Simulation summary

Within PBEsol, MgLa2Zn [P4/mmm] is found to have an elastic Debye temperature of 217.2 K.

Within r2SCAN+rVV10, AlB2-type chromium diboride (11-20) (7.4 Å thick film) is found to have a magnetic moment of 0.39 μB/atom.

Within SevenNet-l3i5 (machine-learned potential), Ge substituting for P (site 2 of 4) in In5AlP4Sb2 [P1] (1 in 8) is found to have a substitution energy of 0.69 eV.

The (100) surface of Na2CN2 [C2/m] (9.5 Å film) was studied in r2SCAN+D3(BJ), where its electron affinity equals 1.36 eV.

Within r²SCAN, Zn on the Ge site in Co2Mg2Ge [C2/m] (substitution level 1/6) (remark: doubtful: the cell isn't fully relaxed) is found to have a density of states within about 0.4 eV of the Fermi level of 0.540 states/eV per atom, a spin polarisation near the Fermi level of -6.32 %, a net spin moment of the cell of 6.26 μB and a largest spin moment on one atom of 1.303 μB.

A neutral W vacancy in A15 W3Si [Pm-3n] (32-atom cell) was studied in PBEsol, where its density of states within about 0.4 eV of the Fermi level equals 0.447 states/eV per atom.

Within r²SCAN, Cu on the Ni site (site 2 of 3) in AlNi5 [Cmmm] (substitution level 1/30) is found to have a lattice constant a of 3.525 Å, a lattice constant b of 10.52 Å, a lattice constant c of 3.507 Å, a mean distance from the doped site to its 12 nearest neighbours of 2.493 Å and a change in volume per atom of 0.247 %.

A neutral Zn-on-Rh antisite defect in Zn5Cu2Rh [C2/m] (32-atom simulation cell) was studied in BEEF-vdW, where its density of states within about 0.4 eV of the Fermi level equals 0.284 states/eV per atom.

InRu3Zr2 [P4/mmm] was studied in HISS, where its density of states within about 0.4 eV of the Fermi level equals 0.277 states/eV per atom.

Within vdW-DF3-opt2, AlCa2Sr (110) [P4/mmm] (10.7 Å thick film) (remark: doubtful: it includes the strain energy of another functional's geometry) is found to have a surface energy of 0.57 J/m2.

The (100) surface of Fe7Ir [I4/mmm] (10.1 Å film) was studied in HSE06, where its density of states within about 0.2 eV of the Fermi level equals 0.378 states/eV per atom, its spin polarisation near the Fermi level equals -39.43 % and its largest spin moment on one atom equals 3.344 μB.

N on the O site (3-fold site) in InSr2SbO6 [C2/m] (substitution level 1/18) was studied in r²SCAN, where its net spin moment of the cell equals 1 μB and its largest spin moment on one atom equals 0.715 μB.